## NiInSi (I4mm)
DFT-PBEsol results
formation enthalpy: -0.03 eV per atom

## BaMnO5Tm2 (I4/mcm, #140)
PBE+U results
formation enthalpy: -3.28 eV per atom

## Cl6Cs2LiLu (R-3m, #166)
DFT-r2SCAN results
formation enthalpy: -2.43 eV per atom

## W13Co7Ni6 (R-3m)
DFT-PBE results
formation enthalpy: -0.02 eV per atom

## Cu2CoPtAl4 (Cmmm)
DFT-r2SCAN results
formation enthalpy: -0.53 eV per atom

## C2HfN2W3 (Pmm2, #25)
revTPSS results
remark: doubtful: it includes the strain energy of another functional's geometry
formation enthalpy: -0.33 eV per atom

## Ge2Hf2OTe (P4mm, #99)
MACE-MPA-0 (machine-learned potential) results
formation enthalpy: -0.92 eV per atom

## CGe5Si4 (R3m, #160)
DFT-r2SCAN results
remark: doubtful: it includes the strain energy of another functional's geometry
formation enthalpy: 0.27 eV per atom